low-density a-InGaZnO₄ (ρ = 4.75 g/cm³), O atom (neighbours Zn at 1.97 Å (which has 5 O), Zn at 2.02 Å (4 O), In at 2.15 Å (5 O), In at 2.23 Å (6 O)), quenched structure 2, no defects, broadening of 1 eV, energy axis shifted so the ZnO peak matches experiment by r2SCAN with half a core hole (remark: not checked against measurements; a learned potential made the glass) -> O K-edge absorption cross section at the 1st of 3 peaks 0.97 Mb, O K-edge absorption cross section at the 2nd of 3 peaks 0.93 Mb, maximum cross-section of the 3rd of 3 peaks in the O K-edge absorption spectrum 0.82 Mb